The reaction Ga(C2H5)2* → GaC2H5* + H* + C2H4(g) (β-hydride elimination; the group's β H atom goes to a surface Ge atom that is three or more bonds from its site) at the two atoms of one dimer (Ge-Ga(C2H5)2 and Ge-H) on otherwise adsorbate-free Ge(001)-(2×1) (2.56 nm² surface cell) was studied in HSE06-D3(BJ)//r²SCAN+rVV10 (remark: not checked against measurements; the surface rearranged as it relaxed), where its Ea equals 1.06 eV and its reverse reaction barrier relative to the adsorbed product state equals 0.72 eV.
TaF5 adsorbed on the CH3-precovered Si-terminated TaSi2(10-12) surface (6.5 CH3/nm²) (surface cell area 1.53 nm²) was studied in rev-vdW-DF2 (remark: a rough estimate, and no saddle), where its penetration energy of the molecule through the preadsorbed layer vs. gas phase equals 0.59 eV.
the transition state of the gas-phase abstraction Rh(EtCp)(chd) + OH → Rh(cyclo[C(CH2CH2)CHCHCHCH])(chd) + H2O (doublet path; chd: 1,3-cyclohexadiene) was studied in ωB97X-D3(BJ), where its imaginary frequency magnitude equals 960 cm^-1, its sum of Hirshfeld atomic charges Σq over the fragment from reactant 1 equals 0.14 e and its net spin population on the first reactant fragment equals 0.39.
One impact of a neutral 50 eV Ar atom on restructured form of amorphous Al2O3 with F (θ = 0°, impact point 0.1 Å from the uppermost Al atom, impact parameter 0.84 Å to an F at +1.3 Å and 0.10 Å to an Al at 0 Å relative to the top, Ts = 0 K, at the instant of maximum projectile force) was studied in RPBE on r²SCAN geometries (remark: not checked against measurements; one trajectory, not a mean; a learned potential made the glass), where its E_pot relative to the resting slab plus the isolated projectile equals 12.33 eV.
Within RPBE on rescaled rev-vdW-DF2 geometries, outward diffusion of F at the Si/Ti-terminated Ti5Si3(0001) surface (the most weakly bound atom of an adsorbed layer of 10.4 F atoms/nm² (5 per cell), with the others left on the surface, from its most stable site up to 2.15 Å deep to that on the surface) (remark: not checked against measurements) is found to have an energy barrier for the entire pathway, neglecting zero-point vibrational energy of 2.00 eV.
scission of surface-bound HCOOH into surface-bound HCO and OH on Mo(321) predosed with I to 5.4 atoms/nm² (surface cell area 1.11 nm²) was studied in rev-vdW-DF2 (remark: this method missed its lab check on clean surfaces' barriers; the layer rearranges into a higher form than its reference, and a lower one may exist; any barrier to entering the layer is left out), where its saddle-point energy with respect to the gaseous reactant equals -0.15 eV.
One impact of a neutral 25 eV Xe atom on Si(100)-(2×1), with one Cl on each dimer atom (incident along the normal, aimed at a point 0.1 Å from the highest Si atom, on a line that passes 0.75 Å from Cl 1.9 Å above the top and 0.10 Å from Si at the top, slab at 0 K, depths below the host's highest atom, negative above it) was studied in r²SCAN molecular dynamics (remark: one trajectory, not a mean), where its depth of the projectile at t = 1.3 fs equals -5.91 angstrom, its depth of the projectile at t = 11.6 fs equals -5.29 angstrom, its depth of the projectile at t = 22.3 fs equals -4.64 angstrom, its depth of the projectile at t = 33.4 fs equals -3.99 angstrom, its depth of the projectile at t = 43.4 fs equals -3.49 angstrom and its depth of the projectile at t = 46.2 fs equals -3.36 angstrom.
Within optB88-vdW on rev-vdW-DF2 geometries, an ordered monolayer of the thiol C4H10S (R-SH → RS* + ½ H2, R = butyl) on Nb(110) (clean surface) (surface density 3.72 molecules per nm², 2 in each cell) (remark: not checked against measurements) is found to have a ΔE_rxn per molecule (vs uncoated surface + gas, negative if favourable) of -3.06 eV.
Within RPBE//rev-vdW-DF2, CO2* dissociation to CO* + O* on the RuAl(110) surface exposing both Al and Ru (remark: not checked against measurements) is found to have a surface reaction energy ΔE, each adsorbate in its own cell of -1.61 eV.
the surface reaction CH3OH_ads → CH3O_ads + H_ads on Ru(0001) with 5.9 × 10¹⁴ cm⁻² of preadsorbed CH3 (surface cell area 1.02 nm²) was studied in r²SCAN+rVV10//rev-vdW-DF2 (remark: the same calculation in rev-vdW-DF2 missed its lab check on clean surfaces' barriers; any barrier to entering the layer is left out), where its saddle-point energy with respect to the gaseous reactant equals 0.06 eV.
Within PBEsol ΔSCF on r²SCAN geometries, Lu on Hf's site next to interstitial Cu in monoclinic HfO2 (P21/c) (charge -2, atom: Lu with 7 O at 2.20 to 2.33 Å and 1 Cu at 2.60 Å, part of the defect) (remark: such values missed their lab check, which had only other elements) is found to have a Lu 4d core-level shift with respect to Lu_Hf in the -1 charge state of -0.14 eV.
Within r2SCAN, an O atom (bonded to 1 In and 4 Zn; 3.12 Å from the defect) at an O vacancy with one H 3.8 Å away (charge -1; as H on metal; the missing O was bonded to 1 In, 1 Ga and 2 Zn; the metals nearest to the vacant site are Zn at 1.6 Å, In at 1.6 Å, Zn at 2.1 Å, Zn at 2.4 Å and Ga at 2.9 Å) in amorphous indium gallium zinc oxide with an atomic ratio of In:Ga:Zn = 1:1:4 (remark: not checked against measurements; a learned potential made the glass; it may ionize in a larger cell; metals trap two of the electrons, and in HSE06 such forms are almost never as stable as charge +1; without the cell's charged background, about 0.2 eV higher per unit of positive charge; with the core hole its sign may differ) is found to have an O 1s BE shift (initial state only) vs. mean O BE of the defect-free film of 0.11 eV and an initial-state ΔBE(O 1s) vs. the same atom without the defect of 0.02 eV.
A strontium dopant on a tin site (Sr_Sn) in cassiterite (tin dioxide) was studied in HSE06, where its magnitude of the Sr displacement from its lattice site for defect charge +1 equals 0.60 angstrom, its nearest-neighbour Sr–O distance, charge state 0 equals 2.29 angstrom and its magnitude of the Sr displacement from its lattice site for defect charge 0 equals 0.44 angstrom.
An ordered monolayer of the carboxylic acid C7H6O2 (R-COOH → RCOO* + H*, R = phenyl, H* on a surface anion) on unfunctionalized GaN(10-10) (surface density 2.43 molecules per nm², 2 in each cell) was studied in r²SCAN+rVV10 on rev-vdW-DF2 geometries (remark: this kind of calculation missed its lab check; such changes were mostly too negative), where its ΔΦ (vacuum level shift, no band bending) equals -1.31 eV.
Within r2SCAN, Mo diffusion in bulk Rh (remark: this method missed its lab check) is found to have an Em of the substitutional Mo–Rh vacancy pair of 2.20 eV.
Within HSE06, an aluminum–yttrium defect pair (Al_La–Y_La) in A-type lanthanum oxide (charge +1, spin 1/2, about C1 symmetry, nucleus: La with 7 O at 2.35 to 2.69 Å, 2.6 Å from the atom with the most spin) (remark: a lower, rearranged state exists) is found to have a Voronoi spin population of the atom of -0.005 electrons, an atomic p spin population ρp (PAW sphere) of 0.001 electrons and an atomic d spin population ρd (PAW sphere) of -0.005 electrons.